Computed values

Mo (Im-3m, No. 229), periodically ordered alloy containing 1 Se_Mo per 16 Mo lattice sites, neutral Mo15Se supercell, space group Pm-3m, uniaxial tension along [100], transverse stresses relaxed by r²SCAN => transverse strain (along [010], at 13.3% tensile strain) -4.0 %, transverse strain (along [010], at 15% tensile strain) -4.6 %, transverse strain (along [010], at 17.5% tensile strain) -5.9 %
NbSi2 (P6222), C40 structure, in tension along [0001], other stresses relaxed by r²SCAN => transverse strain (perpendicular to the load and to [2-1-10], at 15% tensile strain) -2.2 %
ZnS (P63mc, No. 186), WZ, [0001] tension, other σ_ij = 0 by r²SCAN => transverse strain (perpendicular to the load and to [2-1-10], at 1% tensile strain) -0.2 %, transverse strain (perpendicular to the load and to [2-1-10], at 2.5% tensile strain) -0.6 %, transverse strain (perpendicular to the load and to [2-1-10], at 5% tensile strain) -1.1 %, transverse strain (perpendicular to the load and to [2-1-10], at 7.5% tensile strain) -1.5 %, transverse strain (perpendicular to the load and to [2-1-10], at 10% tensile strain) -1.8 %, transverse strain (perpendicular to the load and to [2-1-10], at 12.5% tensile strain) -1.9 %
Sb2Te3 (R-3m), tetradymite structure, in tension along [2-1-10], other stresses relaxed by r²SCAN+rVV10 (remark: past the first instability in r2SCAN+rVV10) => transverse strain (along [01-10], at 27.5% tensile strain) -7.6 %
Ru (P63/mmc), ordered alloy with Cr on 1 of 16 Ru sites, neutral Ru15Cr cell of symmetry P-6m2, in tension along [0001], other stresses relaxed by r²SCAN => transverse strain (along [2-1-10], at 15% tensile strain) -2.4 %
BN (P63mc, No. 186), WZ, [10-10] tension, other σ_ij = 0 by r²SCAN => transverse strain (perpendicular to the load and to [-12-10], at 1% tensile strain) 0.0 %, transverse strain (perpendicular to the load and to [-12-10], at 2.5% tensile strain) -0.1 %, transverse strain (perpendicular to the load and to [-12-10], at 5% tensile strain) -0.3 %, transverse strain (perpendicular to the load and to [-12-10], at 7.5% tensile strain) -0.4 %, transverse strain (perpendicular to the load and to [-12-10], at 8.8% tensile strain) -0.4 %, transverse strain (perpendicular to the load and to [-12-10], at 10% tensile strain) -0.5 %
Pt2Si (I4/mmm, No. 139), tensile axis ∥ [001], all other σ_ij = 0 by r²SCAN (remark: past the first instability in r2SCAN) => transverse strain (along [100], at 47.5% tensile strain) -7.3 %
Ge (Fd-3m, No. 227), periodically ordered alloy containing 1 Zn_Ge per 16 Ge lattice sites, charge-neutral Ge15Zn cell with F-43m symmetry, under [111] uniaxial tensile stress, remaining stresses zero by r²SCAN => transverse strain (perpendicular to the load and to [1-10], at 15% tensile strain) -2.2 %, transverse strain (perpendicular to the load and to [1-10], at 17.5% tensile strain) -2.4 %, transverse strain (perpendicular to the load and to [1-10], at 20% tensile strain) -2.7 %, transverse strain (perpendicular to the load and to [1-10], at 22.5% tensile strain) -3.0 %